Simulation summary

| Crystal | Symmetry | System | Method | Remark | Result |
|---|---|---|---|---|---|
| O monovacancy close to the am-Al2O3/beta-Ga2O3(-201) heterointerface | - | in the amorphous Al2O3, 1.4 Å away from interface 1 | r²SCAN | one site in one model; a metastable level in HSE06; the same calculation in HSE06 missed its lab check | (+1/0) charge transition level above the VBM of β-Ga2O3 2.69 eV |
| the reaction Al(CH3)3* → Al(CH3)2* + CH3* on Mo(110) precovered with 6.2 O per nm² | - | 1.12 nm² cell | harmonic transition-state theory on r²SCAN+rVV10//rev-vdW-DF2 | the same calculation in rev-vdW-DF2 missed its lab check on clean surfaces' barriers; may be too fast, as any rise to the separated fragments isn't counted | log10 of the reactive sticking probability at 300 °C, assuming no blocking by the layer 0.0 |
| amorphous Si40C44H60 (SiC:H, [H] = 42 at.%) | - | reaction Si-CH3 + H2S → Si-SH + CH4 of one molecule with one Si-CH3 bond, one scissile bond of 1.85 Å picked for a low-energy TS, attacked Si centre bearing 4 C, departing C bearing 3 H and 1 Si at 105°, 111° and 116° to the scissile bond | transition-state theory on r²SCAN+rVV10 | not checked against measurements; the glass is a bond-switching model; may be several orders of magnitude too high; no tunnelling or back reaction | log10 of the rate constant in s⁻¹ from the pre-reaction complex at 25 °C -17.6; reaction rate per bond at 25 °C in equilibrium with a gas reservoir at 1 bar (log10 of the value in s⁻¹) -28.3 |
| gas-phase formation of TaH3F2 and HF from TaH2F3 and H2 by protonolysis | - | - | PW6B95-D3(BJ)//ωB97X-D3(BJ) | the same calculation in ωB97M-V missed its lab check on activation energies; the saddle lies below the separated products | ΔH‡(298 K) relative to separated reactants on the singlet surface 140.4 kJ mol⁻¹ |
| α-cristobalite SiO2(101) with 4.9 single silanols per nm² | - | reaction O-BF2* + H2O → O-BF(OH)* + HF (co-reactant's ligand exchange; following O-H* + BF3 → O-BF2* + HF; the grafted B is bonded to one O of the surface), 1.63 nm² cell | r²SCAN+rVV10 | - | zero-point energy correction to the activation barrier from the adsorbed state -0.09 eV; zero-point energy correction to the transition-state energy relative to the separated reactants 0.06 eV; zero-point energy correction to the adsorption energy before reaction 0.15 eV; ΔE_ZPE of reaction, separated products minus separated reactants 0.00 eV |
| ring-opening step cyclo[C(CHCH)CHCHCHCH]* -> CHCHCHCHCCHCH* on the Rh(100) surface | - | - | RPBE//rev-vdW-DF2 | not checked against measurements | reaction energy for separately adsorbed reactants and products 0.39 eV |
| (010) 180° domain wall in orthorhombic Pca21 ZrO2 | - | reversed tetragonal pattern, in-register polar layers, locally Pbca, under +1% biaxial strain across the polar axis | LDA on r²SCAN+rVV10 geometries | not checked against measurements | σDW -11.5 mJ/m² |
| bare rutile SnO2(110) | - | ordered monolayer of the carboxylic acid C5H10O2 (R-COOH → RCOO* + H*, R = butyl, H* on a surface anion), 2.33 molecules per nm², 1 per cell | optB88-vdW on rev-vdW-DF2 geometries | this kind of calculation missed its lab check; sensitive to the slab's thickness; such changes were mostly too negative | work function shift ΔΦ on coating (vacuum-level step, excluding band bending) -1.92 eV |
| a-Ga-Zn-O (cation ratio Ga:Zn = 5:1) | - | O atom (neighbours Ga at 1.91 Å (which has 4 O), Zn at 2.03 Å (4 O), Ga at 2.13 Å (5 O), Ga at 2.21 Å (5 O); 3.1 Å from the defect) at an O vacancy (charge +2; the missing O was bonded to 2 Ga and 1 Zn; nearest metals Zn at 2.2 Å, Ga at 2.4 Å, Ga at 2.9 Å, Zn at 3.3 Å and Ga at 3.3 Å) | r²SCAN with half a core hole | such values missed their lab check; a learned potential made the glass; includes a lasting rearrangement of the glass | oxygen K-edge absorption threshold shift ΔE relative to the same atom in the absence of the defect -0.21 eV; O K-edge NEXAFS centroid shift referenced to the same atom without the defect -0.32 eV |
| the reaction Ru(Me-amd)2(CO)2(g) + Al(C2H5)3(g) → RuAl(s) + 5 C2H4(g) + 4 HCN(g) + 2 CO(g) + 9/2 H2(g) | - | Me-amd: N,N'-dimethylacetamidinate | CCSD(T) with measured sublimation enthalpies and rev-vdW-DF2's formation energy of the solid | - | enthalpy of reaction at 298 K 7.95 eV |
| SiO2 on the polar faces of GaN | - | O vacancy (charge 0; 1.7 Å into the amorphous SiO2 from the interface at the N face (000-1) of GaN; nearest its centre are Ga at 1.3 Å, Si at 1.4 Å and O at 2.4 Å) in a stack | PBEsol on HSE06 geometries | atoms' shifts narrowly missed their lab check; one small model of the interface | initial-state Si 2p XPS shift produced by the defect at a single atomic site 3.4 Å from its center 0.03 eV; initial-state Si 2p XPS shift produced by the defect at a single atomic site 3.5 Å from its center 0.08 eV; initial-state ΔBE(N 1s) due to the defect (avg. of 2 atoms, 3.7 Å from defect center) -0.03 eV; initial-state Ga 2p XPS shift produced by the defect at a single atomic site 3.7 Å from its center -0.01 eV |
| wurtzite GaN | - | complex of an aluminum-for-gallium substitution and a zinc-for-gallium substitution, charge 0, spin 1/2, about C1 symmetry, nucleus: N with 3 Ga at 1.91 to 1.95 Å and 1 Zn at 1.98 Å, 3.34 Å from the atom with the most spin | DD-PBE0 on HSE06 geometries | - | isotropic ¹⁴N hfcc 1.53 MHz; nitrogen-14 anisotropic hyperfine parameter (A∥ − a)/2 2.90 MHz; Voronoi spin population of the atom 0.053 electrons |
| hydrogen-terminated silicon (110) with one Si-H bond per top-layer atom | - | etch step Cl2(g) → Cl (on a further Si) + Cl (on the site's own Si and its neighbour Si), with the surface's Si-Si and Si-Si parted (the first reaction of Cl2 near the Si-Si back bond of (*Si)(*SiH)2SiCl), simulation box with 1.25 nm² in-plane area | RPBE//r²SCAN+rVV10 | r2SCAN+rVV10 missed its lab check on barriers; a lower path may exist; another bond may react more easily | activation energy from the adsorbed state 0.76 eV; transition-state energy relative to the separated reactants 0.92 eV; reverse barrier 0.74 eV; effective activation energy Ea,eff (greatest rise from any state to any later state) 0.92 eV |
| monoclinic Ga2O3 | - | selenium-for-oxygen substitution, charge +2, on the O site with 3 Ga at 1.84 to 1.94 Å, atom: Ga with 3 O at 1.80 to 1.84 Å and 1 Se at 2.35 Å, 2.4 Å from the defect | r²SCAN | - | net Bader charge on Ga in the ground state 1.79 e; Bader charge difference Δq of Ga (defective minus pristine crystal) -0.12 e |
| diamond-cubic Ge | #227 | substitutional cobalt, at the measured lattice, charge -2, spin 3/2, about Td symmetry, nucleus: Ge with 4 Ge at 2.44 to 2.46 Å, 3.97 Å from the atom with the most spin, mean of 12 alike | r²SCAN on HSE06 geometries | the isotropic part lacks core polarization | isotropic ⁷³Ge hyperfine constant -4.83 MHz; ⁷³Ge anisotropic hf coupling A_aniso (A∥ = A_iso + 2A_aniso) -0.29 MHz |
| organosilicate glass (SiCOH) with one methyl group to each Si (modelled as Si22C22O33H66) | - | reaction Si-CH3 + CH3OH → Si-OCH3 + CH4 of one molecule with one Si-CH3 bond, at one 1.84 Å bond picked as typical, with the attacked Si bonded to 3 O and 1 C, and the leaving C to 3 H and 1 Si at angles of 110°, 111° and 112° to the bond | rev-vdW-DF2 on r²SCAN+rVV10 geometries | the same calculation in r2SCAN+rVV10 missed its lab check on reaction energies; the glass is a bond-switching model | overall reaction energy from the separated molecule and glass to the reacted glass and gaseous by-product (negative if exothermic) -1.10 eV |
| 4H-SiC | - | titanium interstitial, 4H stacking, charge +2, 2 unpaired electrons, free carriers not scattering phonons, defect concentration 1×10²⁰ /cm³, mean over directions | r²SCAN + T-matrix and Boltzmann transport | this method missed its lab check on dopants that give free carriers; the defect's scattering is probably a little low; leaves out scattering by the defect's spin or reorientation | lattice thermal conductivity at 300 K with a boundary scattering length of 20 nm 22.7 W/m-K; lattice thermal conductivity at 300 K with a boundary scattering length of 100 nm 48.0 W/m-K; lattice thermal conductivity at 300 K with a boundary scattering length of 1000 nm 98.3 W/m-K |
| Al(CH3)3 adsorbed on an aluminum-terminated Al3Ta(110) slab precovered with 7.2 bromine atoms per nm² | - | slab area 1.4 × 10⁻¹⁴ cm² per cell | r²SCAN+rVV10//rev-vdW-DF2 | the same calculation in rev-vdW-DF2 missed its lab check on clean surfaces; the surface itself rearranges; the layer rearranges into a lower form than its reference; the layer has a lower arrangement that the search missed; may include a further rebuilding of the surface | E_ads (negative if bound) -0.67 eV |
| O dangling bond (backed by one Si) with added H near the interface of amorphous SiO2 on monolayer MoS2 | - | in the amorphous SiO2, 3.4 Å away from interface 2 | r²SCAN+rVV10 | one site in one model; this method missed its lab check | O-H bond distance, charge state 0 0.961 angstrom; oxygen–hydrogen harmonic stretching wavenumber, charge state 0 3840 cm^-1; anharmonic O-H stretch vibration wavenumber, q = 0 3673 cm^-1; O-D stretch frequency in the harmonic approximation, charge state 0 2795 cm^-1; anharmonic O–D stretching-mode wavenumber (q = 0) 2706 cm^-1 |
| gas-phase reaction [Zn(Me-amd)2]2 → 2 Zn(Me-amd)2 | - | Me-amd: N,N'-dimethylacetamidinato | a collision-limit estimate on PBE0-D3(BJ) | not checked against measurements | common logarithm of an upper bound on the high-pressure-limit rate constant in s⁻¹ at 200 °C 6.2; common logarithm of an upper bound on the high-pressure-limit rate constant in s⁻¹ at 300 °C 8.7; common logarithm of an upper bound on the high-pressure-limit rate constant in s⁻¹ at 400 °C 10.4 |
| the sublimation 1/3 Cu3(C4H2F3N2)3(s) → CuC4F3H2N2(g) (C4H2F3N2 has SMILES FC(F)(F)c1cc[n-]n1) | - | molecular crystal, space group P21/c, 8 formula units per primitive cell | PBE0-D4//rev-vdW-DF2 | the same calculation in rev-vdW-DF2 missed its lab check on differences between like compounds | E_sub (no ZPE or thermal corrections) 316.7 kJ mol⁻¹; approximate solid-to-gas enthalpy change at 298 K (static energy change − 2RT) 311.8 kJ mol⁻¹ |
| a single In adatom on W(100) | - | - | transition-state theory on RPBE with r²SCAN+rVV10's prefactor | the same calculation in r2SCAN+rVV10 missed its lab check on barriers | rate constant k_hop(25 °C) per path, easiest direction 220 s⁻¹; rate constant k_hop(100 °C) per path, easiest direction 25000 s⁻¹; rate constant k_hop(250 °C) per path, easiest direction 5.5e+06 s⁻¹; rate constant k_hop(400 °C) per path, easiest direction 1.1e+08 s⁻¹ |
| monoclinic HfO2 | P21/c | Co on Hf's site, charge -2, 3 unpaired electrons, no free-carrier scattering, 1e20 defects/cm³, averaged over directions | r²SCAN + T-matrix and Boltzmann transport | this method missed its lab check on dopants that give free carriers; the defect's scattering is probably a little low; leaves out scattering by the defect's spin or reorientation; the host's anharmonic force constants fit less well than usual | lattice thermal conductivity at 300 K with a boundary scattering length of 20 nm 4.86 W/m-K; lattice thermal conductivity at 300 K with a boundary scattering length of 100 nm 7.30 W/m-K; lattice thermal conductivity at 300 K with a boundary scattering length of 1000 nm 10.0 W/m-K |
| surface reaction SiF3I* → SiF3* + I* over ZrSi2(021), Si-terminated, axes c < a < b | - | - | harmonic transition-state theory on RPBE//rev-vdW-DF2 | the saddle is mainly another motion than the bond's breaking; the reactant is unbound in this method, so this means little | log10 k_fwd (s⁻¹) at 200 °C 9.5; log10 k_fwd (s⁻¹) at 300 °C 10.0; log10 k_fwd (s⁻¹) at 400 °C 10.3 |
| TiSi2 | #63 | bound C–vacancy pair, with the vacancy on the Si site,, ground-state configuration over inequivalent Si sites, C with 2 Si and 2 Ti nearest neighbours, includes V_Si formation, chemical potentials: C from diamond, Si from pure Si | PBEsol on rescaled r²SCAN geometries | not checked against measurements | dissolution energy neglecting zero-point vibrations 2.24 eV |
| theta-Al2O3 | - | complex of a nitrogen-for-oxygen substitution and an aluminum vacancy, charge 0, spin 1, on the Al site with 4 O at a mean 1.77 Å and the O site with 3 Al at a mean 1.83 Å, about Cs symmetry | PBEsol on HSE06 geometries | - | N↑ − N↓ summed over all Al atoms 0.08 electrons; N↑ − N↓ summed over all N atoms 1.30 electrons; N↑ − N↓ summed over all O atoms 0.62 electrons |
| a-In-Zn-O (cation ratio In:Zn = 1:2) | - | Zn atom (bonded to 4 O; 3.00 Å from the defect) at an O vacancy with two H 4.1 and 4.2 Å away (charge 0; as two H on metals; the missing O was bonded to 4 In; the metals nearest to the vacant site are In at 2.3 Å, In at 2.6 Å, In at 2.6 Å, In at 2.8 Å and Zn at 3.0 Å) | r²SCAN | such values missed their lab check; a learned potential made the glass | C_Q (e²qQ/h) of ⁶⁷Zn 17.2 MHz; electric-field-gradient (EFG) asymmetry η 0.07 |
| wurtzite ZnO | P63mc | Ag on Zn's site next to N on O's site, charge -1, spin 1/2, about C3v symmetry, nucleus: O with 4 Zn at 1.98 Å, 5.41 Å from the atom with the most spin | PBEsol on HSE06 geometries | - | a_iso(¹⁷O) -2.77 MHz; anisotropic part b of the ¹⁷O hyperfine interaction (A∥ = a_iso + 2b) -0.21 MHz; CQ(¹⁷O) 0.16 MHz; Voronoi spin population of the atom 0.002 electrons |
| cubic Y2O3 | Ia-3 | interstitial K, in the lowest form on its migration path | GGA-PBEsol | not checked against measurements | Ω_rel for q = +1 with EF at the valence-band maximum 13.4 Å^3; relaxation volume (charge state +1, electron reservoir at the CBM) 17.5 Å^3 |
| sodium adatom on palladium (100) | - | - | RPBE | the same calculation in r2SCAN+rVV10 missed its lab check on metal adatoms; the slab's magnetism may be an artefact | adatom adsorption energy E_ads (gas-phase atom as zero, negative if bound) -2.262 eV |
| Ni_i in amorphous La2O3 | - | total charge +2, sample mean over the set of cells | PBEsol on r²SCAN geometries | not checked against measurements; a learned potential made the glass; may be too low, as a lower state was found | energy barrier to migrate 10 Å from the most stable site 2.67 eV |
| vanadium adatom on platinum (111) | - | - | r²SCAN+rVV10 | functionals disagree on its spin | minimum adatom–Pt distance in the ground-state adsorption geometry 2.32 angstrom; zad − z_top(clean) at the lowest-energy site 1.59 angstrom; q_Bader at the most stable adsorption site 1.20 e; adatom spin moment magnitude (Hirshfeld) at the preferred adsorption site 1.64 μ_B; ΔE_hcp-fcc -0.003 eV |